Simulation summary

vdW-DF-C09 run on HgRb6S4 in #186, Au at the Hg position, substituted fraction x = 1/4 finished: net spin magnetisation per cell = 1 Bohr magnetons, maximum local spin moment = 0.272 Bohr magnetons
hybrid DFT (HSE06) run on AuPd2Ca3(010) surface in #65, 22.2 Å thin film finished: WF = 2.78 eV
HLE16 run on GaIn4PAs4(010) surface in #8, 8.4 Å thin film finished: E_vac − E_CBM = 4.79 eV
DFT (r2SCAN) run on IrO2 in P42/mnm, Mn substituting for Ir, 1 in 8 finished: unit-cell parameter a = 4.481 angstrom, cell length c = 3.124 angstrom, ⟨d_NN⟩ (dopant site, 6-fold coordination) = 1.921 angstrom, volumetric strain based on volume per atom = -1.460 %